Computed values

According to ωB97X-D3(BJ), the reactant complex for Si(OCH<sub>3</sub>)<sub>3</sub>(CH<sub>2</sub>CH<sub>2</sub>CH<sub>3</sub>) + cyclo[NHSiH<sub>2</sub>NHSiH<sub>2</sub>] → Si(OCH<sub>3</sub>)<sub>2</sub>(CH<sub>2</sub>CH<sub>2</sub>CH<sub>3</sub>)(NHSiH<sub>2</sub>NHSiH<sub>2</sub>OCH<sub>3</sub>) in the gas phase (singlet; second reactant: a molecular model of a silazane ring of two Si; surface modeled: silicon nitride) (remark: a structure keeps a stray imaginary mode) has a S<sub>rel</sub> (298 K, 1 bar, separated reactants as zero) of -155.6 J/(mol K).

At the RPBE//rev-vdW-DF2 level, the reaction Ru(CH2CHCH2)2(cod)* → Ru(CH2CHCH2)(CH2CCH2)(cod)* + H* on Ru(0001) precovered with 7.5 NH per nm² (1.59 nm² cell, cod: 1,5-cyclooctadiene) (remark: the layer has a lower arrangement that the search missed; it binds differently on the clean surface) shows a coverage-induced shift of the transition-state energy from its clean-surface value, both relative to the gas phase of 0.57 eV.